DFT results

ωB97M-V/SMD//B3LYP-D4 with no outer waters run on monocation [CdBr(H2O)5]⁺ in water solution, distorted octahedral, singlet finished: highest occupied orbital eigenvalue εH = -9.603 eV, E_LUMO (possibly a diffuse state) = 0.294 eV, solvation energy ΔE_solv in implicit solvent = -355.9 kJ/mol, electric dipole moment with respect to the center of mass = 13.13 D
ωB97M-V/SMD//B3LYP-D4 with no outer waters run on uncharged aqueous species [Te(H3SiO4)(OH)3], seesaw, singlet, ligand bound by 1 O, protonated at O ×3; ligand, in any protonation state: silicate finished: highest occupied orbital eigenvalue εH = -10.707 eV, E_LUMO (possibly a diffuse state) = 0.359 eV, solvation energy ΔE_solv in implicit solvent = -117.9 kJ/mol, dipole moment = 3.96 D